DFT results

[HSE06+SOC] GeGa4Se7 [Pc]: theoretical largest eigenvalue gap in the neighborhood of the Fermi level = 2.488 eV, theoretical E_gap (HOMO-LUMO) = 2.488 eV
[SG4] Cd6SSe2Te3 [Cm], Hg substituting for Cd (site 5 of 6), 1 in 18 (remark: doubtful: it includes the strain energy of another functional's geometry): ΔE_sub = 0.78 eV
[GGA-PBEsol] Ca₂Pd₂In₃ [C2/m], (100) face, 9.5 Å thick layer: E_surf = 0.91 J/m2
[r2SCAN+rVV10+SOC] ordered Cd₀.₂Hg₀.₈Te [I4̄], neutral native tellurium interstitial (Teᵢ), 30 atoms per supercell, pure elements as reference (remark: doubtful: it includes the strain energy of another functional's geometry): defect formation energy = 1.30 eV
[r2SCAN meta-GGA] TiCo₆Si₅ [P2/m], neutral silicon vacancy (VSi) (8-fold site), 48 atoms per supercell, pure elements as reference (remark: doubtful: it relaxed to a cell whose proportions differ from the given one's by over 8%): defect formation energy = -0.06 eV
[r2SCAN meta-GGA] LaHf₂Pd₉ [P4/mmm], palladium-site platinum (PtPd) (site 1 of 4), substituted fraction x = 1/18: ΔE_sub = -0.23 eV
[GGA-PBEsol] VRu₃Si₂ [P4/mmm], (110) face, 4.1 Å thick layer: E_surf = 2.33 J/m2
[GGA-PBEsol] TaMo₂CrN₂ [P4mm]: lattice parameter a = 3.028 Å, c = 7.568 Å
[DFT-LDA] ordered Mo₀.₅W₀.₅Pt₂Si₃ [Pm]: DOS within ~0.4 eV of E_F = 0.222 states/eV per atom
[r2SCAN+rVV10] Ti2Ni2Cu2InAl [P-4m2]: DOS within ~0.4 eV of E_F = 0.484 states/eV per atom
[rVV10] Li₂IrI₃Br₃ [P1]: theoretical band-gap energy = 0.00 eV
[r2SCAN meta-GGA] Pb₄SnSeTe₄ [I4mm], (110) face, 9.5 Å thick layer: CBM depth below vacuum = 3.68 eV